[Pb(NH3)(OH)(H2O)2]⁺(aq), disphenoidal, singlet by ωB97M-V/SMD//B3LYP-D4 with 12 explicit outer waters → net intrinsic atomic orbital charge of the outer-sphere water molecules 0.05 e
gas-phase DI channel e⁻ + InCl2(NH2) → 2e⁻ + InCl(NH2)⁺ + Cl by B2GP-PLYP-D3(BJ)//ωB97X-D3(BJ) (remark: not checked against measurements) → thermochemical threshold at 0 K 11.22 eV
hydrogenated amorphous silicon carbide (a-SiC:H, 42 at.% H, Si40C44H60 cell), reaction Si-CH3 + NH3 → Si-NH2 + CH4 of one molecule with one Si-CH3 bond, at one 1.86 Å bond picked for a low product, with the attacked Si bonded to 4 C, and the leaving C to 3 H and 1 Si at angles of 107°, 113° and 114° to the bond by PBE0-D3(BJ) on r2SCAN+rVV10 geometries (remark: the glass is a bond-switching model) → calculated gamma-point energy gap of the simulation cell before exposure to the molecule 4.35 eV, calculated HOMO–LUMO gap of the reactant-complex cell at Γ 4.36 eV, calculated zone-center band gap of the transition-state supercell 3.68 eV, calculated HOMO–LUMO gap of the product cell at Γ 4.36 eV
alpha-germanium, H_i migration, path: the lowest for long-range travel, charge -1 by PBEsol (remark: the same calculation in r2SCAN missed its lab check) → activation volume for migration (positive when the barrier increases with pressure) 2.4 Å3, rate of change of the diffusion barrier with equibiaxial tensile strain in the (001) plane -12 meV/%, lowest (signed) strain coefficient of the migration energy among orientations, under uniaxial tension along [110] -16 meV/%, highest change in migration barrier per unit tensile strain over all orientations, uniaxial stress along [110] 5 meV/%
amorphous InGaZnO with metal composition In:Ga:Zn = 1:3:6 in atomic ratio by G0W0 from r2SCAN (remark: a learned potential made the glass; larger cells give narrower gaps) → calculated E_g including tail states 3.18 eV
bare Cu(111), reaction MoCl5 → MoCl4* + Cl*, 0.88 nm² cell by r2SCAN+rVV10 → q_B(reacting Cu, TS) from Bader charge analysis 0.16 e, q_B(reacting Mo, TS) from Bader charge analysis 1.49 e, q_B(reacting Cl, TS) from Bader charge analysis -0.55 e
gas-phase complex formed between MoCl5 and Si(OCH3)(OSiH3)3 before they react to yield Mo(OSi(OSiH3)3)Cl4 and CH3Cl, doublet; second reactant: a molecular model of a methoxy group; surface modeled: silica by ωB97X-D3(BJ) → r(C–Cl) for the bond made in the reaction 3.23 Å, bond order (Mayer) of the C–Cl bond formed on going from reactants to products 0.00
wurtzite InN (P63mc), H on N's site, charge +2, no free-carrier scattering, 1e20 defects/cm³, averaged over directions by PBEsol (partly with r2SCAN force constants) + T-matrix and Boltzmann transport (remark: the same calculation in r2SCAN missed its lab check on dopants that give free carriers; the defect's scattering is probably a little low; the host's gap nearly or wholly closes in this functional; rough, as an atom is too loosely held to be harmonic) → κ_lat at 300 K with the defect modeled as a pure force-constant perturbation 37.6 W/m-K
gaseous Ge2H4, name: digermene by ωB97M-V//ωB97X-D3(BJ) (remark: not checked against measurements) → adiabatic ionisation energy 7.74 eV, vertical electron affinity 0.62 eV, adiabatic EA 1.60 eV, anion VDE 1.93 eV
LaNi2Si (R-3m), single-crystalline, (10-11) top surface, in-plane current with I ⟂ [-12-10], specularity parameter p = 0 at all surfaces by r2SCAN + a Boltzmann size-effect model (remark: not checked against measurements; its bulk resistivity comes from a calculation that missed its lab check) → thin-film resistivity at 295 K and 5 nm thickness 74.0 μΩ cm, thin-film resistivity at 295 K and 10 nm thickness 59.2 μΩ cm, thin-film resistivity at 295 K and 20 nm thickness 51.5 μΩ cm
the gas-phase abstraction Co(tmeda)Cl2 + CH3 → Co(CH3N(CH3)CH2CHN(CH3)CH3)Cl2 + CH4, tmeda: tetramethylethylenediamine by ωB97M-V//ωB97X-D3(BJ) (remark: spin-contaminated) → Eckart transmission coefficient for the highest-energy transition state at 100 °C 9.9, Eckart transmission coefficient for the highest-energy transition state at 200 °C 3.8, Eckart transmission coefficient for the highest-energy transition state at 300 °C 2.4, Eckart transmission coefficient for the highest-energy transition state at 400 °C 1.9
In-Ga-Zn oxide (amorphous, 1:2:1 metal atomic ratio), Ga atom (neighbours O at 1.85, 1.96 and 1.99 Å; H at 1.55 Å; nearest metal Zn at 3.15 Å; 1.55 Å from the defect) at an O vacancy holding one H (charge +1; as H on metal; the missing O was bonded to 3 Ga; nearest metals Ga at 1.7 Å, Ga at 2.7 Å, Zn at 3.2 Å, Ga at 3.3 Å and Zn at 3.5 Å) by HSE06 ΔSCF on r2SCAN geometries (remark: not checked against measurements; a learned potential made the glass; without the cell's charged background, about 0.2 eV higher per unit of positive charge) → Ga 2p core-level shift (CLS) from the mean Ga binding energy in the pristine film 0.16 eV
CH3CC(ads) → CH3C(ads) + C(ads) on Si-terminated Mo3Si(110) by rev-vdW-DF2 → TS bond distance of the cleaving C–C bond 2.10 Å, imaginary frequency of the transition state (magnitude, rigid slab) 393 cm⁻¹, Bader charge on the adsorbate in the transition state (net) -1.97 e, ΔZPE‡ (forward) -0.08 eV
dissociative electron capture by gaseous HfF2(NH3) to give HfF(NH3) + F⁻ by B2GP-PLYP-D3(BJ)//ωB97X-D3(BJ) (remark: not checked against measurements; the spin-orbit correction may lower a closed shell slightly too much) → thermochemical threshold at 0 K 3.35 eV
adsorbed GeH4 on a fluorinated α-Al2O3 (0001) surface carrying 15.3 bridging F atoms per nm², adsorbed as the whole molecule, 0.73 per square nanometre by RPBE-D3//r2SCAN+rVV10 (remark: not checked against measurements) → binding energy to the surface (negative if bound) -0.19 eV
diamond cubic Si (Fd-3m), In on Si's site next to interstitial C, charge -1, Cs symmetry, local vibrational mode: the highest of 3 by r2SCAN → ¹²C→¹³C isotope shift of the harmonic frequency for the defect's C atom -36.1 cm⁻¹
NiAl (nickel monoaluminide) (Pm-3m), Ti–Ti solute pair (both atoms on Al lattice sites), structure type: CsCl, supercell size: 108 sites by RPBE on rescaled r2SCAN geometries (remark: not checked against measurements; may not be converged with the k-mesh; only an order of magnitude, with no vibrational entropy) → base-10 logarithm of the mass-action constant for pair formation at 100 °C (dilute solution, concentrations per host atom) 1.6, base-10 logarithm of the mass-action constant for pair formation at 400 °C (dilute solution, concentrations per host atom) 1.4
Ba-substituted perovskite SrTiO3 (1 Ba on Sr sites per 4 formula units), epitaxial (001) film, misfit strain 0%, Pm symmetry by r2SCAN+rVV10 (remark: not checked against measurements; for one orientation of the dopants) → deformation energy vs. the unstressed lattice 0.0 meV per formula unit, ½(σ_11 + σ_22) in the film plane (positive when tensile) -0.1 GPa
CH3CH2CH2 adsorbed on the Si-terminated (112) surface of tetragonal MoSi2 by rev-vdW-DF2 → shortest adsorbate-to-substrate C–Si bond distance 1.92 Å, adsorbate C–C bond length 1.53 Å
gaseous SiBr(CH3)3 by PBE0-D3(BJ) → static dipole moment 2.41 D, highest occupied molecular orbital energy -7.91 eV, calculated ε_LUMO − ε_HOMO 7.57 eV, zero-point energy 294.1 kJ/mol, S° at 298 K 373 J/(mol K)
BaMgGe (P4/nmm), structure optimized with r2SCAN by HSE06 + Boltzmann transport with a constant relaxation time (remark: the same calculation in r2SCAN missed its lab check on Hall coefficients for a constant mean free path; its Fermi surface is small, so slight doping could change this greatly; the mean Hall coefficient's sign depends on the scattering that is assumed; so anisotropic that a polycrystal's value can lie far from the mean) → ordinary R_H at 295 K (H ∥ a, low-field limit, negative if electron-like) -21.3 ×10⁻¹⁰ m³/C, ordinary Hall resistivity per unit field ρ_H/B at 295 K for weak B along c (negative for electron-like conduction) -58.1 ×10⁻¹⁰ m³/C, ordinary Hall coefficient R_0 in the weak-field limit at 295 K, averaged over directions (negative for electron-like carriers) -33.6 ×10⁻¹⁰ m³/C
m-ZrO2(100) surface (P21/c phase), bare, lowest termination found by r2SCAN+rVV10 (remark: not checked against measurements) → surface energy 1.95 J/m²
the gas-phase ion-pair formation e⁻ + BMe2(OSiH3) → BMe2⁺ + SiH3O⁻ + e⁻ by ωB97M-V//ωB97X-D3(BJ) (remark: not checked against measurements) → thermochemical threshold at 0 K 9.15 eV
zincblende Al0.67Sc0.33N with 16.7% La cation substitution, fully relaxed Al24Sc16La8N48 supercell, one special quasi-random structure by r2SCAN+rVV10 → crystal volume per cation-sublattice site 26.17 Å3